Calculations on a neutral missing Bi atom (VBi) (site 1 of 2) in trigonal InBi4Se7 (space group No. 164) (36-atom cell, from the pure elements) with r2SCAN+SOC (remark: doubtful: it includes the strain energy of another functional's geometry) yield an E_form of -0.32 eV.

With DFT (r2SCAN), we obtain for a neutral S vacancy (site 3 of 3) in WSn3S5Se3 (space group Cm) (24-atom cell, from the pure elements) an E_form of -0.24 eV.

Calculations on neutral N in an interstitial position (N_i) in tetragonal Ba2MgAg3Sn4 (space group No. 115) (30-atom cell, from the pure elements) with r2SCAN+SOC (remark: doubtful: it includes the strain energy of another functional's geometry) yield an E_form of 0.91 eV.

With MACE-MPA-0 (machine-learned potential), we obtain for a neutral missing Pd atom (VPd) in tetragonal YPdGa2Al4 (space group No. 123) (32-atom cell, from the pure elements) an E_form of 2.88 eV.

Calculations on a neutral native Au interstitial (Au_i) in triclinic SrAu10Zn2 (space group No. 2) (26-atom cell, from the pure elements) with PET-OMAD-S (machine-learned potential) yield an E_form of 1.81 eV.

With DFT (r2SCAN), we obtain for a neutral Sc antisite on the Rh site (ScRh) (next to 6 Ga, 6 Rh and 2 Sc) in orthorhombic ScRh4Ga3 (space group No. 47) (32-atom cell, from the pure elements) an E_form of 1.47 eV.

With DFT (PBEsol), we obtain for a neutral Ta vacancy (site 1 of 2) in Ta2MoAlN2 (space group P4/nmm) (48-atom cell, from the pure elements) (remark: doubtful) an E_form of 2.66 eV.

Calculations on a neutral missing S atom (VS) in tetragonal AuAlS2 (space group No. 84) (32-atom cell, from the pure elements) with r2SCAN+D3(BJ)-ATM yield an E_form of 2.24 eV.

Calculations on a neutral missing S atom (VS) (site 3 of 3) in monoclinic NbPtS3Se (space group No. 6) (24-atom cell, from the pure elements) with rev-vdW-DF2 yield an E_form of 0.99 eV.

Calculations on a neutral He interstitial in LaAgCuZn3 (space group P-6m2) (36-atom cell, from the pure elements) with MACE-MPA-0 (machine-learned potential) yield an E_form of 0.39 eV.

Calculations on a neutral missing Pt atom (VPt) (next to 8 Pt and 4 Y) in tetragonal YPt6Ga (space group No. 123) (32-atom cell, from the pure elements) with r2SCAN+SOC (remark: doubtful: it includes the strain energy of another functional's geometry) yield an E_form of 1.44 eV.

With PET-OMAD-S (machine-learned potential), we obtain for neutral B in an interstitial position (B_i) in orthorhombic YCuSi (space group No. 47) (24-atom cell, from the pure elements) an E_form of 0.81 eV.

Calculations on a neutral Nb antisite on the Hf site (Nb_Hf) in tetragonal HfNb2VC4 (space group No. 139) (32-atom cell, from the pure elements) with DFT (PBEsol) yield an E_form of 0.61 eV.

With DFT (PBEsol), we obtain for a neutral Au vacancy in Ti3AuH3 (space group Pm-3n) (28-atom cell, from the pure elements) an E_form of 3.76 eV.

With hybrid DFT (HSE06), we obtain for a neutral Mg antisite on the Ag site (MgAg) in trigonal Mg3Y3Ag2Zn (space group No. 157) (27-atom cell, from the pure elements) (remark: doubtful: it includes the strain energy of another functional's geometry) an E_form of 0.86 eV.

Calculations on neutral H in an interstitial position (H_i) in double perovskite La2CoPtO6 (40-atom cell, from the pure elements) with optB88-vdW (remark: doubtful: it includes the strain energy of another functional's geometry) yield an E_form of 0.78 eV.

With WC, we obtain for a neutral Al antisite on the Y site (AlY) in tetragonal YSc2Al (space group No. 123) (32-atom cell, from the pure elements) (remark: doubtful: it includes the strain energy of another functional's geometry) an E_form of 0.08 eV.

With DFT (PBEsol), we obtain for a neutral native Se interstitial (Se_i) in monoclinic Cd3Zn2SSe4 (space group No. 8) (30-atom cell, from the pure elements) an E_form of 1.62 eV.

With DFT (PBEsol), we obtain for a neutral As antisite on the Ga site (AsGa) (site 4 of 5) in orthorhombic Ga5AlP2As4 (space group No. 25) (24-atom cell, from the pure elements) an E_form of 2.14 eV.

Calculations on a neutral native Rh interstitial (Rh_i) in rhombohedral HgRhF6 (space group No. 148) (32-atom cell, from the pure elements) with r2SCAN+rVV10 yield an E_form of -1.18 eV.

Calculations on a neutral missing O atom (VO) in cubic Hf4O (space group No. 221) (40-atom cell, Hf-rich) with PET-OMAD-S (machine-learned potential) yield an E_form of 0.46 eV.

With hybrid DFT (HSE06), we obtain for a neutral Sb-on-In antisite (site 1 of 3) in In5As2Sb3 (space group C2/m) (30-atom cell, from the pure elements) (remark: doubtful: it includes the strain energy of another functional's geometry) an E_form of 0.31 eV.

With r2SCAN+rVV10, we obtain for a neutral Ag vacancy (site 3 of 3) in Pt7Ag5 (space group C2/m) (36-atom cell, Ag-rich) an E_form of 1.05 eV.

Calculations on a neutral missing Fr atom (VFr) (next to 1 Au and 5 Cl) in orthorhombic Fr4AuCl3 (space group No. 65) (32-atom cell, from the pure elements) with hybrid DFT (HSE06) (remark: doubtful: it includes the strain energy of another functional's geometry) yield an E_form of 3.98 eV.

With r2SCAN+D3(BJ), we obtain for a neutral S vacancy (site 5 of 6) in Cd2Zn5S6Te (space group R3m) (42-atom cell, from the pure elements) an E_form of 3.83 eV.

With DFT (PBEsol), we obtain for a neutral Ga-on-Al antisite (4-fold site) in Y2Zn4GaAl3 (space group P-4m2) (30-atom cell, from the pure elements) an E_form of -0.03 eV.

Calculations on a neutral missing S atom (VS) (next to 1 In and 2 Sc) in a sheet of ScInS3 (20-atom cell, from the pure elements) with DFT (PBEsol) yield an E_form of 1.80 eV.

With hybrid DFT (HSE06), we obtain for a neutral Ge antisite on the Si site (GeSi) (site 1 of 6) in monoclinic Sn3GeSi6 (space group No. 8) (30-atom cell, from the pure elements) (remark: doubtful: it includes the strain energy of another functional's geometry) an E_form of -0.09 eV.

Calculations on a neutral In vacancy in In3BN4 (space group P-43m) (64-atom cell, from the pure elements) with r2SCAN+SOC (remark: doubtful: it includes the strain energy of another functional's geometry) yield an E_form of 5.16 eV.

With vdW-DF-C09, we obtain for a neutral Si antisite on the Pd site (SiPd) in monoclinic Hf3Pd4Ge2Si2 (space group No. 12) (33-atom cell, from the pure elements) (remark: doubtful: it includes the strain energy of another functional's geometry) an E_form of 2.04 eV.

Calculations on a neutral native Sb interstitial (Sb_i) in trigonal NiAu2Sb6 (space group No. 162) (27-atom cell, from the pure elements) with PET-OMat-S (machine-learned potential) yield an E_form of 0.77 eV.

With DFT (PBEsol), we obtain for a neutral missing Sn atom (VSn) (next to 4 Au and 8 Pd) in tetragonal Pd7Au6Sn3 (space group No. 123) (32-atom cell, from the pure elements) an E_form of 2.24 eV.